Computed values

[LC-ωPBE-D3(BJ)/SMD//B3LYP-D4] wet chemical oxidation of the Si-Ge bond in SiGe (cluster model Si(OH)2F-GeH3) by aqueous H2O2, reactants plus 3 explicit H2O, etchant conc. 1 M, multistep oxidative route (remark: this method missed its lab check): Gibbs energy of the reactant complex relative to the separated reactants (25 °C) = 19.0 kJ/mol, Gibbs energy of the intermediate relative to the separated reactants (adduct, 25 °C) = 60.6 kJ/mol, Gibbs energy of the second transition state relative to the separated reactants (Ge-O forms, Si-Ge breaks, O-O breaks and H transfer, 25 °C) = 105.4 kJ/mol, Gibbs energy of the product complex relative to the separated reactants (25 °C) = -451.2 kJ/mol
[ωB97M-V/C-PCM//B3LYP-D4] the aqueous cleavage of the Ge-Si bond of GeH2(SiH3)-SiH3 (a cluster model of SiGe) by HF, 6 further explicit waters, etchant at 1 mol/L, direct path with no adduct (remark: this method missed its lab check): Gibbs energy of the reactant complex relative to the separated reactants (25 °C) = 32.9 kJ/mol, Gibbs energy of the transition state relative to the separated reactants (Ge-F forms, Ge-Si breaks and H transfer, 25 °C) = 178.3 kJ/mol, Gibbs energy of the product complex relative to the separated reactants (25 °C) = 26.7 kJ/mol
[PBE0-D3(BJ)/SMD//B3LYP-D4] aqueous oxidation of the Ge-Ge bond of GeH3-GeH3 (a cluster model of germanium) by H2O2 with NH3, one-step oxidation mechanism, with 3 additional explicit waters, etchant as a preformed complex at 1 M (remark: this method missed its lab check): Gibbs energy of the reactant complex relative to the separated reactants (25 °C) = 24.6 kJ/mol, Gibbs energy of the transition state relative to the separated reactants (2 Ge-O bonds form, Ge-Ge breaks and O-O breaks, 25 °C) = 133.5 kJ/mol, Gibbs energy of the product complex relative to the separated reactants (25 °C) = -305.6 kJ/mol
[r2SCAN-D4/SMD//B3LYP-D4] water attack on cluster-modeled HfO2 (Hf(OH)3-OHf(OH)3) with Hf-O bond rupture in aqueous solution, 1 extra explicit H2O, pure water, hydrolysis (remark: this method missed its lab check; includes the metal's uptake of water; the metal may hold too few waters; forms with a further bridge, which can be much lower, were left out): Gibbs energy of the reactant complex relative to the separated reactants (25 °C) = -36.7 kJ/mol, Gibbs energy of the transition state relative to the separated reactants (Hf-O breaks, 25 °C) = 5.2 kJ/mol, Gibbs energy of the product complex relative to the separated reactants (25 °C) = 2.7 kJ/mol
[ωB97M-V/C-PCM//B3LYP-D4] reaction in which H2O2 oxidizes the Si-Si bond of the silicon model cluster Si(OH)3-SiH2F in water, reactants plus 3 explicit H2O, etchant conc. 1 M, multistep oxidative route (remark: this method missed its lab check): Gibbs energy of the reactant complex relative to the separated reactants (25 °C) = 9.3 kJ/mol, Gibbs energy of the intermediate relative to the separated reactants (with the bond whole, 25 °C) = 45.8 kJ/mol, Gibbs energy of the second transition state relative to the separated reactants (2 Si-O bonds form, Si-Si breaks, O-O breaks and H transfer, 25 °C) = 66.4 kJ/mol, Gibbs energy of the product complex relative to the separated reactants (25 °C) = -573.0 kJ/mol
[DLPNO-CCSD(T)/CBS//B3LYP-D4 plus ωB97M-V/SMD solvation] the aqueous cleavage of the Si-C bond of Si(OH)3-CH3 (a cluster model of a low-k organosilicate) by OH⁻, 4 further explicit waters, etchant at 1 mol/L, associative path (remark: this method missed its lab check): Gibbs energy of the reactant complex relative to the separated reactants (25 °C) = -10.0 kJ/mol, Gibbs energy of the first transition state relative to the separated reactants (Si-O forms, 25 °C) = 53.1 kJ/mol, Gibbs energy of the intermediate relative to the separated reactants (adduct, 25 °C) = 32.8 kJ/mol, Gibbs energy of the second transition state relative to the separated reactants (Si-C breaks and H transfer, 25 °C) = 125.9 kJ/mol, Gibbs energy of the product complex relative to the separated reactants (25 °C) = -102.9 kJ/mol
[r2SCAN-D4/SMD//B3LYP-D4] wet chemical oxidation of the Cd-Te bond in CdTe (cluster model Cd(OH)(H2O)2-TeH) by aqueous H2O2, reactants plus 3 explicit H2O, etchant conc. 1 M, multistep oxidative route (remark: this method missed its lab check; a structure keeps a stray imaginary mode; includes the metal's uptake of water; the metal may hold too few waters): Gibbs energy of the reactant complex relative to the separated reactants (25 °C) = -10.4 kJ/mol, Gibbs energy of the first transition state relative to the separated reactants (Te-O forms, O-O breaks and H transfer, 25 °C) = 26.1 kJ/mol, Gibbs energy of the first intermediate relative to the separated reactants (with the bond whole and no new group other than water on the metal after the oxidant has split, 25 °C) = -181.7 kJ/mol, Gibbs energy of the second transition state relative to the separated reactants (H transfer, 25 °C) = -188.9 kJ/mol, Gibbs energy of the second intermediate relative to the separated reactants (with the bond whole and no new group other than water on the metal after the oxidant has split, 25 °C) = -186.0 kJ/mol, Gibbs energy of the third transition state relative to the separated reactants (Cd-O forms, 25 °C) = -176.2 kJ/mol
[LC-ωPBE-D3(BJ)/SMD//B3LYP-D4] acid attack by aqueous H3O⁺ on the silicon nitride model cluster SiF3-N(SiH3)2 with hydrolysis of its Si–N bond, 4 extra explicit H2O, [etchant] = 1 M, associative pathway (remark: this method missed its lab check; probably too high, as the hydronium must stay beside the bond): Gibbs energy of the reactant complex relative to the separated reactants (25 °C) = 33.0 kJ/mol, Gibbs energy of the first transition state relative to the separated reactants (Si-O forms, 25 °C) = 47.4 kJ/mol, Gibbs energy of the first intermediate relative to the separated reactants (adduct, 25 °C) = 32.8 kJ/mol, Gibbs energy of the second transition state relative to the separated reactants (2 H transfers, 25 °C) = 45.6 kJ/mol, Gibbs energy of the second intermediate relative to the separated reactants (adduct, 25 °C) = 21.6 kJ/mol, Gibbs energy of the third transition state relative to the separated reactants (Si-N breaks, 25 °C) = 33.5 kJ/mol
[ωB97M-V/SMD//B3LYP-D4] the aqueous oxidation of the Si-H bond of SiH2(GeH3)-H (a cluster model of SiGe) by H2O2 with HF, 3 further explicit waters, etchant at 1 mol/L, its parts already together, multistep oxidation (remark: this method missed its lab check): Gibbs energy of the reactant complex relative to the separated reactants (25 °C) = 26.0 kJ/mol, Gibbs energy of the first transition state relative to the separated reactants (Si-O forms and 4 H transfers, 25 °C) = 113.7 kJ/mol, Gibbs energy of the intermediate relative to the separated reactants (adduct, 25 °C) = 106.7 kJ/mol, Gibbs energy of the second transition state relative to the separated reactants (H-O forms, Si-H breaks and O-O breaks, 25 °C) = 141.0 kJ/mol, Gibbs energy of the product complex relative to the separated reactants (25 °C) = -396.0 kJ/mol
[r2SCAN-D4/SMD//B3LYP-D4] HF2⁻ attack on a GeH2(SiH3)-SiH3 cluster representing SiGe with Ge–Si bond rupture in aqueous medium, 2 additional explicit water molecules, 1 M etchant, direct pathway without adduct formation (remark: this method missed its lab check): Gibbs energy of the reactant complex relative to the separated reactants (25 °C) = 26.1 kJ/mol, Gibbs energy of the transition state relative to the separated reactants (Ge-F forms, Ge-Si breaks and H transfer, 25 °C) = 153.7 kJ/mol, Gibbs energy of the product complex relative to the separated reactants (25 °C) = 25.1 kJ/mol
[LC-ωPBE-D3(BJ)/SMD//B3LYP-D4] the aqueous cleavage of the Si-H bond of Si(SiH3)3-H (a cluster model of silicon) by HF2⁻, no further explicit waters, etchant at 1 mol/L, associative path (remark: this method missed its lab check; with so few waters the separated reactants lie too high, so the etchant seems too reactive): Gibbs energy of the reactant complex relative to the separated reactants (25 °C) = 30.7 kJ/mol, Gibbs energy of the first transition state relative to the separated reactants (Si-F forms, 25 °C) = 90.9 kJ/mol, Gibbs energy of the intermediate relative to the separated reactants (adduct, 25 °C) = 65.6 kJ/mol, Gibbs energy of the second transition state relative to the separated reactants (Si-H breaks and H transfer, 25 °C) = 83.4 kJ/mol, Gibbs energy of the product complex relative to the separated reactants (25 °C) = -29.6 kJ/mol
[ωB97M-V/C-PCM//B3LYP-D4] the aqueous oxidation of the Si-Si bond of SiH(OSiH3)(SiH3)-SiH3 (a cluster model of silicon's native oxide) by peracetic acid with HF, 3 further explicit waters, etchant at 1 mol/L, its parts already together, multistep oxidation (remark: this method missed its lab check): Gibbs energy of the reactant complex relative to the separated reactants (25 °C) = 32.5 kJ/mol, Gibbs energy of the first transition state relative to the separated reactants (Si-O forms and 3 H transfers, 25 °C) = 93.9 kJ/mol, Gibbs energy of the intermediate relative to the separated reactants (adduct, 25 °C) = 87.3 kJ/mol, Gibbs energy of the second transition state relative to the separated reactants (Si-O forms, Si-Si breaks, O-O breaks and H transfer, 25 °C) = 100.1 kJ/mol, Gibbs energy of the product complex relative to the separated reactants (25 °C) = -504.9 kJ/mol
[ωB97M-V/SMD//B3LYP-D4] Cd-Se bond breaking by HBr(aq) in CdSe modeled as a Cd(OH)(H2O)2-SeH cluster, 1 M pre-complexed etchant, +3 explicit H2O, new metal-ligand bond forms first (remark: this method missed its lab check; includes the metal's uptake of water; the metal may hold too few waters): Gibbs energy of the reactant complex relative to the separated reactants (25 °C) = -75.4 kJ/mol, Gibbs energy of the first transition state relative to the separated reactants (Cd-Br forms, 25 °C) = -69.3 kJ/mol, Gibbs energy of the intermediate relative to the separated reactants (with the bond whole and a new group other than water on the metal, 25 °C) = -93.6 kJ/mol, Gibbs energy of the second transition state relative to the separated reactants (Cd-Se breaks, 25 °C) = -45.1 kJ/mol, Gibbs energy of the product complex relative to the separated reactants (25 °C) = -52.7 kJ/mol
[PBE0-D3(BJ)/SMD//B3LYP-D4] the aqueous cleavage of the Ga-O bond of GaCl2(H2O)-OGa(OH)2(H2O) (a cluster model of Ga2O3) by HF2⁻, 3 further explicit waters, etchant at 1 mol/L, a path on which the metal first binds the new group (remark: this method missed its lab check; includes the metal's uptake of water; the metal may hold too few waters; forms with a further bridge, which can be much lower, were left out): Gibbs energy of the reactant complex relative to the separated reactants (25 °C) = -11.2 kJ/mol, Gibbs energy of the first transition state relative to the separated reactants (Ga-F forms, 25 °C) = 24.9 kJ/mol, Gibbs energy of the first intermediate relative to the separated reactants (with the bond whole and a new group other than water on the metal, 25 °C) = -4.7 kJ/mol, Gibbs energy of the second transition state relative to the separated reactants (Ga-F forms and H transfer, 25 °C) = -0.2 kJ/mol, Gibbs energy of the second intermediate relative to the separated reactants (with the bond whole and a new group other than water on the metal, 25 °C) = -11.1 kJ/mol, Gibbs energy of the third transition state relative to the separated reactants (Ga-O breaks, 25 °C) = 17.2 kJ/mol
[PBE0-D3(BJ)/SMD//B3LYP-D4] reaction of F⁻ in water that breaks the Si-O bond of Si(C2H5)(CH3)2-OSiH3 (cluster model of a silylated oxide or low-k film), 3 extra explicit H2O, [etchant] = 1 M, associative pathway (remark: this method missed its lab check): Gibbs energy of the reactant complex relative to the separated reactants (25 °C) = 38.2 kJ/mol, Gibbs energy of the first transition state relative to the separated reactants (Si-F forms, 25 °C) = 99.1 kJ/mol, Gibbs energy of the intermediate relative to the separated reactants (adduct, 25 °C) = 88.2 kJ/mol, Gibbs energy of the second transition state relative to the separated reactants (Si-O breaks, 25 °C) = 91.4 kJ/mol, Gibbs energy of the product complex relative to the separated reactants (25 °C) = 54.1 kJ/mol
[LC-ωPBE-D3(BJ)/SMD//B3LYP-D4] aqueous etch step in which H2O cleaves the Ge-Ge bond of GeH(GeH3)2-GeH3 (cluster model of Ge) with assistance from NH3, 3 additional explicit water molecules, 1 M etchant, direct pathway without adduct formation (remark: this method missed its lab check): Gibbs energy of the reactant complex relative to the separated reactants (25 °C) = 23.6 kJ/mol, Gibbs energy of the intermediate relative to the separated reactants (with the bond broken and a new group on the center, 25 °C) = 136.7 kJ/mol, Gibbs energy of the second transition state relative to the separated reactants (H transfer, 25 °C) = 147.9 kJ/mol, Gibbs energy of the product complex relative to the separated reactants (25 °C) = 48.3 kJ/mol
[ωB97M-V/C-PCM//B3LYP-D4] HF2⁻ attack on a MoO2(OH)-OMoO2OH cluster representing MoO3 with Mo–O bond rupture in aqueous medium, 4 additional explicit water molecules, 1 M etchant, pathway in which the metal first binds the incoming group (remark: this method missed its lab check; includes the metal's uptake of water; the metal may hold too few waters; forms with a further bridge, which can be much lower, were left out): Gibbs energy of the reactant complex relative to the separated reactants (25 °C) = -23.5 kJ/mol, Gibbs energy of the first transition state relative to the separated reactants (Mo-F forms, 25 °C) = -13.8 kJ/mol, Gibbs energy of the first intermediate relative to the separated reactants (with the bond whole and a new group other than water on the metal, 25 °C) = -78.3 kJ/mol, Gibbs energy of the second transition state relative to the separated reactants (Mo-F forms and H transfer, 25 °C) = -43.1 kJ/mol, Gibbs energy of the second intermediate relative to the separated reactants (with the bond whole and a new group other than water on the metal, 25 °C) = -82.0 kJ/mol, Gibbs energy of the third transition state relative to the separated reactants (H transfer, 25 °C) = -59.3 kJ/mol
[ωB97M-V/C-PCM//B3LYP-D4] the aqueous cleavage of the Si-O bond of SiH2(OSiH3)-OSiH3 (a cluster model of hydrogen silsesquioxane) by F⁻, 3 further explicit waters, etchant at 1 mol/L, associative path (remark: this method missed its lab check): Gibbs energy of the reactant complex relative to the separated reactants (25 °C) = 33.9 kJ/mol, Gibbs energy of the intermediate relative to the separated reactants (adduct, 25 °C) = 19.6 kJ/mol, Gibbs energy of the product complex relative to the separated reactants (25 °C) = 26.8 kJ/mol
[ωB97M-V/SMD//B3LYP-D4] F⁻-assisted hydrolysis of the Si–O bond in Si(OSiH3)3-OH (SiO2 cluster model) in aqueous solution, 3 extra explicit H2O, [etchant] = 1 M, associative pathway (remark: this method missed its lab check): Gibbs energy of the reactant complex relative to the separated reactants (25 °C) = 17.1 kJ/mol, Gibbs energy of the first transition state relative to the separated reactants (Si-O forms and 2 H transfers, 25 °C) = 72.4 kJ/mol, Gibbs energy of the first intermediate relative to the separated reactants (adduct, 25 °C) = 56.2 kJ/mol, Gibbs energy of the second transition state relative to the separated reactants (2 H transfers, 25 °C) = 69.4 kJ/mol, Gibbs energy of the second intermediate relative to the separated reactants (adduct, 25 °C) = 52.5 kJ/mol, Gibbs energy of the third transition state relative to the separated reactants (Si-O breaks, 25 °C) = 54.4 kJ/mol
[LC-ωPBE-D3(BJ)/SMD//B3LYP-D4] aqueous cleavage of the Si-O bond of Si(CH3)2-O in the ring Si(CH3)2O(SiH2O)3 (a cluster model of a low-k organosilicate) by acid hydrolysis with H3O⁺, 3 extra explicit H2O, [etchant] = 1 M, associative pathway (remark: this method missed its lab check; probably too high, as the hydronium must stay beside the bond): Gibbs energy of the reactant complex relative to the separated reactants (25 °C) = 35.8 kJ/mol, Gibbs energy of the first transition state relative to the separated reactants (Si-O forms and 2 H transfers, 25 °C) = 101.7 kJ/mol, Gibbs energy of the product complex relative to the separated reactants (25 °C) = 52.9 kJ/mol
[ωB97M-V/SMD//B3LYP-D4] breaking of the Si-O bond in a cluster model of SiO2, Si(OH)2F-OSi(OH)3, on reaction with F⁻ in the aqueous phase, 1 additional explicit water molecule(s), etchant 1 mol/L, associative pathway (remark: this method missed its lab check; with so few waters the separated reactants lie too high, so the etchant seems too reactive): Gibbs energy of the reactant complex relative to the separated reactants (25 °C) = -39.7 kJ/mol, Gibbs energy of the first transition state relative to the separated reactants (Si-F forms, 25 °C) = -25.0 kJ/mol, Gibbs energy of the intermediate relative to the separated reactants (adduct, 25 °C) = -48.4 kJ/mol, Gibbs energy of the second transition state relative to the separated reactants (Si-O breaks, 25 °C) = 18.4 kJ/mol, Gibbs energy of the product complex relative to the separated reactants (25 °C) = -42.6 kJ/mol
[ωB97M-V/C-PCM//B3LYP-D4] the aqueous cleavage of the Si-N bond of Si(NHSiH3)2(NH2)-NHSiH3 (a cluster model of silicon nitride) by H3PO4 with H3O⁺, 3 further explicit waters, etchant at 1 mol/L, its parts already together, associative path (remark: this method missed its lab check): Gibbs energy of the reactant complex relative to the separated reactants (25 °C) = -28.9 kJ/mol, Gibbs energy of the first transition state relative to the separated reactants (Si-O forms, 25 °C) = 28.4 kJ/mol, Gibbs energy of the first intermediate relative to the separated reactants (adduct, 25 °C) = -14.0 kJ/mol, Gibbs energy of the second transition state relative to the separated reactants (H transfer, 25 °C) = -4.2 kJ/mol, Gibbs energy of the second intermediate relative to the separated reactants (adduct, 25 °C) = -38.3 kJ/mol, Gibbs energy of the third transition state relative to the separated reactants (Si-N breaks, 25 °C) = -20.0 kJ/mol
[r2SCAN-D4/SMD//B3LYP-D4] aqueous-phase Si-O bond breaking of the silylated oxide or low-k film cluster model Si(OH)3-OSi(CH3)3 by HF, 3 extra explicit H2O, [etchant] = 1 M, associative pathway (remark: this method missed its lab check): Gibbs energy of the reactant complex relative to the separated reactants (25 °C) = 10.0 kJ/mol, Gibbs energy of the first transition state relative to the separated reactants (Si-F forms and 2 H transfers, 25 °C) = 53.6 kJ/mol, Gibbs energy of the first intermediate relative to the separated reactants (adduct, 25 °C) = 45.2 kJ/mol, Gibbs energy of the second intermediate relative to the separated reactants (adduct, 25 °C) = 34.4 kJ/mol, Gibbs energy of the third transition state relative to the separated reactants (Si-O breaks, 25 °C) = 41.8 kJ/mol, Gibbs energy of the product complex relative to the separated reactants (25 °C) = 8.9 kJ/mol
[LC-ωPBE-D3(BJ)/SMD//B3LYP-D4] oxidation of the Ge-H bond of GeH2(SiH3)-H (SiGe cluster model) by peracetic acid(aq) with HF(aq), one-step oxidation mechanism, with 3 additional explicit waters, etchant as a preformed complex at 1 M (remark: this method missed its lab check): Gibbs energy of the reactant complex relative to the separated reactants (25 °C) = 24.1 kJ/mol, Gibbs energy of the transition state relative to the separated reactants (Ge-O forms, H-O forms, Ge-H breaks and O-O breaks, 25 °C) = 148.2 kJ/mol, Gibbs energy of the product complex relative to the separated reactants (25 °C) = -346.4 kJ/mol
[ωB97M-V/C-PCM//B3LYP-D4] neutral hydrolysis of the Si–O bond in the Ti silicate model cluster Si(OH)3-OTi(OH)3 in water, associative pathway in pure water, 3 extra explicit H2O (remark: this method missed its lab check; includes the metal's uptake of water; the metal may hold too few waters; forms with a further bridge, which can be much lower, were left out): Gibbs energy of the reactant complex relative to the separated reactants (25 °C) = -16.3 kJ/mol, Gibbs energy of the first transition state relative to the separated reactants (Si-O forms and H transfer, 25 °C) = 44.1 kJ/mol, Gibbs energy of the intermediate relative to the separated reactants (adduct, 25 °C) = 36.6 kJ/mol, Gibbs energy of the second transition state relative to the separated reactants (Si-O breaks, 25 °C) = 54.0 kJ/mol, Gibbs energy of the product complex relative to the separated reactants (25 °C) = 16.1 kJ/mol
[ωB97M-V/C-PCM//B3LYP-D4] hydrolysis of the Si–O bond of Si(OH)3-OH in aqueous solution, associative pathway in pure water, 6 extra explicit H2O (remark: this method missed its lab check): Gibbs energy of the reactant complex relative to the separated reactants (25 °C) = 3.5 kJ/mol, Gibbs energy of the first intermediate relative to the separated reactants (adduct, 25 °C) = 80.9 kJ/mol, Gibbs energy of the second transition state relative to the separated reactants (2 H transfers, 25 °C) = 87.0 kJ/mol, Gibbs energy of the second intermediate relative to the separated reactants (adduct, 25 °C) = 57.4 kJ/mol, Gibbs energy of the third transition state relative to the separated reactants (Si-O breaks, 25 °C) = 56.2 kJ/mol, Gibbs energy of the product complex relative to the separated reactants (25 °C) = 8.7 kJ/mol
[LC-ωPBE-D3(BJ)/SMD//B3LYP-D4] SiH-Si bond at a vertex of a ten-atom silicon cage with H caps, as on Si(111), under aqueous H2O2/NH3 oxidation, microsolvated by 3 additional waters, 1 M etchant with its components preassociated, oxidation via a stepwise route (remark: this method missed its lab check): Gibbs energy of the reactant complex relative to the separated reactants (25 °C) = 29.7 kJ/mol, Gibbs energy of the first transition state relative to the separated reactants (Si-O forms, 25 °C) = 64.0 kJ/mol, Gibbs energy of the intermediate relative to the separated reactants (with the bond whole, 25 °C) = 54.4 kJ/mol, Gibbs energy of the second transition state relative to the separated reactants (Si-O forms, Si-Si breaks and O-O breaks, 25 °C) = 95.8 kJ/mol, Gibbs energy of the product complex relative to the separated reactants (25 °C) = -416.8 kJ/mol
[PBE0-D3(BJ)/SMD//B3LYP-D4] acid hydrolysis of the Zr–N bond by aqueous H3O⁺ in the ZrF3-NHZr(OH)3 cluster model of an oxidized zirconium nitride surface, reactants plus 3 explicit H2O, etchant conc. 1 M, hydrolysis route (remark: this method missed its lab check; includes the metal's uptake of water; the metal may hold too few waters; forms with a further bridge, which can be much lower, were left out): Gibbs energy of the reactant complex relative to the separated reactants (25 °C) = -159.1 kJ/mol, Gibbs energy of the transition state relative to the separated reactants (Zr-N breaks and H transfer, 25 °C) = -98.8 kJ/mol
[ωB97M-V/SMD//B3LYP-D4] oxidation of the Si-Si bond of cluster-model silicon, SiH3-SiH3, by the HO2⁻ ion in water, +1 explicit H2O, [etchant] = 1 M, multi-step oxidation mechanism (remark: this method missed its lab check; with so few waters the separated reactants lie too high, so the etchant seems too reactive): Gibbs energy of the reactant complex relative to the separated reactants (25 °C) = 26.5 kJ/mol, Gibbs energy of the intermediate relative to the separated reactants (with the bond whole, 25 °C) = 9.8 kJ/mol, Gibbs energy of the second transition state relative to the separated reactants (Si-O forms, Si-Si breaks and O-O breaks, 25 °C) = 37.7 kJ/mol, Gibbs energy of the product complex relative to the separated reactants (25 °C) = -507.8 kJ/mol
[ωB97M-V/C-PCM//B3LYP-D4] Ge-Ge bond oxidation of Ge(GeH3)2(OH)-GeH3 (germanium cluster model) by H2O2 with NH3 in aqueous solution, microsolvated by 3 additional waters, 1 M etchant with its components preassociated, oxidation via a stepwise route (remark: this method missed its lab check): Gibbs energy of the reactant complex relative to the separated reactants (25 °C) = 31.6 kJ/mol, Gibbs energy of the intermediate relative to the separated reactants (adduct, 25 °C) = 45.3 kJ/mol, Gibbs energy of the second transition state relative to the separated reactants (Ge-O forms, Ge-Ge breaks, O-O breaks and H transfer, 25 °C) = 110.6 kJ/mol, Gibbs energy of the product complex relative to the separated reactants (25 °C) = -331.0 kJ/mol
[ωB97M-V/C-PCM//B3LYP-D4] TaO(OH)2–OTaO(OH)2 + H3O⁺(aq) (Ta–O acid hydrolysis, Ta2O5 cluster model), reactants plus 3 explicit H2O, etchant conc. 1 M, hydrolysis route (remark: this method missed its lab check; includes the metal's uptake of water; the metal may hold too few waters; forms with a further bridge, which can be much lower, were left out): Gibbs energy of the reactant complex relative to the separated reactants (25 °C) = -146.2 kJ/mol, Gibbs energy of the transition state relative to the separated reactants (Ta-O breaks, 25 °C) = -66.7 kJ/mol, Gibbs energy of the product complex relative to the separated reactants (25 °C) = -71.5 kJ/mol
[LC-ωPBE-D3(BJ)/SMD//B3LYP-D4] aqueous oxidation of the Ge-Ge bond of Ge(OGeH3)2(GeH3)-GeH3 (a cluster model of germanium under its native oxide) by peracetic acid, reactants plus 3 explicit H2O, etchant conc. 1 M, multistep oxidative route (remark: this method missed its lab check): Gibbs energy of the reactant complex relative to the separated reactants (25 °C) = 11.4 kJ/mol, Gibbs energy of the first transition state relative to the separated reactants (Ge-O forms and 4 H transfers, 25 °C) = 70.4 kJ/mol, Gibbs energy of the intermediate relative to the separated reactants (adduct, 25 °C) = 32.2 kJ/mol, Gibbs energy of the second transition state relative to the separated reactants (2 Ge-O bonds form, Ge-Ge breaks and O-O breaks, 25 °C) = 121.9 kJ/mol, Gibbs energy of the product complex relative to the separated reactants (25 °C) = -372.6 kJ/mol